Formula	System	Method	Remark	Result
aqueous-phase scission of the hafnium–oxygen bond in Hf(OH)F2-OHf(OH)3 (a molecular model for HfO2) by HCl	pathway with the new ligand coordinating to the metal first, 3 additional explicit waters, preformed etchant complex at 1 mol/L	r2SCAN-D4/SMD//B3LYP-D4	this method missed its lab check; the change with temperature is unreliable; the metal has fewer neighbors than in many solids, so may react far more easily than its film; the metal may hold too few waters; ωB97M-V's barriers on metals are below measured ones; forms with a further bridge, which can be much lower, were left out	log10 k (Eyring, per bond, k in s⁻¹, 80 °C, 1 M preassociated etchant) 3.7
aqueous acid attack by H3O⁺ on cluster-modeled SiO2 (Si(OSiH3)(OH)2-OH) with hydrolytic Si-O bond rupture	3 extra explicit H2O, [etchant] = 1 M, associative pathway	r2SCAN-D4/SMD//B3LYP-D4	this method missed its lab check; the change with temperature is unreliable; probably too high, as the hydronium must stay beside the bond	log10 k (Eyring, per bond, k in s⁻¹, 80 °C, 1 M etchant) 1.4; log10 k (Eyring, per bond, k in s⁻¹, 160 °C, 1 M etchant) 1.7
aqueous Ge–O bond-breaking reaction between H2O and Ge(OH)3-OSiH3 (a molecular model of the oxide of SiGe)	pure water, 2 explicit water molecules added, via the associative pathway	PBE0-D3(BJ)/SMD//B3LYP-D4	this method missed its lab check; the change with temperature is unreliable	log10 of the Eyring rate constant per bond (s⁻¹) in pure water at 80 °C 2.7; log10 of the Eyring rate constant per bond (s⁻¹) in pure water at 160 °C 2.6
reaction Si(SiH3)(OH)2-SiH3 + HF2⁻ (Si-Si cleavage, aqueous, Si cluster model)	6 extra explicit H2O, [etchant] = 1 M, associative pathway	LC-ωPBE-D3(BJ)/SMD//B3LYP-D4	this method missed its lab check; the change with temperature is unreliable	log10 k (Eyring, per bond, k in s⁻¹, 80 °C, 1 M etchant) 0.4
oxidation of SiH2(OH)-SiH3 (a cluster analogue of silicon) at its Si-Si linkage by H2O2 plus NH3 in aqueous media	1 mol dm⁻³ preassociated etchant, 3 further water molecules treated explicitly, oxidation in more than one elementary step	PBE0-D3(BJ)/SMD//B3LYP-D4	this method missed its lab check; the change with temperature is unreliable	log10 k (Eyring, per bond, k in s⁻¹, 80 °C, 1 M preassociated etchant) 4.7
wet-etch step cleaving the Si-H bond of SiH(GeH3)2-H (SiGe cluster model) with F⁻ and NH4⁺ in water	explicit solvation by 3 extra waters, 1 molar etchant in preassociated form, associative channel	ωB97M-V/C-PCM//B3LYP-D4	this method missed its lab check; the change with temperature is unreliable	log10 k (Eyring, per bond, k in s⁻¹, 80 °C, 1 M preassociated etchant) -3.1
cleavage of the Si–N bond of the silicon nitride cluster model Si(OH)3-NHSi(NH2)3 by HF in aqueous solution	3 extra explicit H2O, [etchant] = 1 M, associative pathway	LC-ωPBE-D3(BJ)/SMD//B3LYP-D4	this method missed its lab check; the change with temperature is unreliable; ωB97M-V's Si-N barriers are far below those from measured etch rates	log10 k (Eyring, per bond, k in s⁻¹, 80 °C, 1 M etchant) 5.1
the aqueous oxidation of the Ge-Ge bond of GeH2-Ge on an edge of a ten-atom cage cut from germanium and capped with H, as on a (100) face (a cluster model of germanium) by H2O2	3 further explicit waters, etchant at 1 mol/L, one-step oxidation	LC-ωPBE-D3(BJ)/SMD//B3LYP-D4	this method missed its lab check; the change with temperature is unreliable; B3LYP-D4 and ωB97M-V disagree, so the saddle may be misplaced; ωB97M-V's barriers for Ge and SiGe are far above those from measured etch rates	log10 k (Eyring, per bond, k in s⁻¹, 80 °C, 1 M etchant) -18.8